Computed values

| formula | system | theory | remark | per-cell infrared absorption intensity summed over x and y in the surface plane [km/mol] |
|---|---|---|---|---|
| Si(001)-2×1 surface without adsorbates | band of the antisymmetric deformation of GeH3 bonded to Ge (2 modes per cell) at the reacting site after the step GeH4(g) → GeH3* + H* (at neighbouring atoms of two dimers in one row (bare Ge and bare Ge)), 2.4 nm² surface cell | GGA-PBEsol | not checked against measurements; the product may have lower forms; rough, from few k-points | 100 |